Within HSE06, the W–vacancy complex (W_Hf–v_O) in monoclinic HfO2 [P21/c, monoclinic] (O site with 3 Hf ligands, mean bond length 2.08 Å, net spin moment 2 μB when the charge is 0 and 3 μB when it is -1, metastable geometry at charge 0) is found to have a transition level above valence band (0/-1) of 4.34 eV and a transition level below conduction band (0/-1) of 1.38 eV. The B–B complex (B_C–B_Si) in 3C-SiC (3C polytype, charge -1, C3v symmetry, local vibrational mode: the highest of 2, mostly of atoms other than the defect's B and B, in a phonon gap) was studied in r²SCAN (remark: its lab check passed, but had no case like this), where its harmonic wavenumber equals 723 cm-1. Within LAK on r2SCAN geometries, an O atom (bonded to 2 In and 1 Ga; 2.48 Å from the defect) at an O vacancy (charge +2; the missing O was bonded to 4 In; nearest metals In at 2.3 Å, In at 2.3 Å, In at 2.5 Å, In at 2.7 Å and Ga at 3.8 Å) in amorphous In-Ga oxide (In:Ga = 2:1) (remark: such values missed their lab check; a learned potential made the glass) is found to have a quadrupole coupling C_Q of ¹⁷O of 4.90 MHz. Sb interstitial in a-SiBCN with 8% H (Fermi energy at midgap) was studied in r2SCAN+rVV10 on r2SCAN geometries (remark: not checked against measurements; the glass is a bond-switching model; the guest binds to a flaw of the glass in some cells; an electronic state is unsure), where its most stable charge state equals 0.00 e.